DFT results

We ran PBEsol on HSE06 geometries on the N–vacancy complex (N_{O}–V_{O}) in C-type yttrium oxide (charge 0, spin 1/2, about C1 symmetry, nucleus: Y with 4 O at 2.20 to 2.34 Å and 1 N at 2.25 Å, 4.25 Å from the atom with the most spin) (remark: hardly checked against measurements for such a metal; the orbital term is left out, and may be large; the isotropic part lacks core polarization) and found that its isotropic part of the ⁸⁹Y hyperfine tensor is -41.5 MHz and its ⁸⁹Y uniaxial hyperfine constant (A∥ − a_iso)/2 is -3.25 MHz.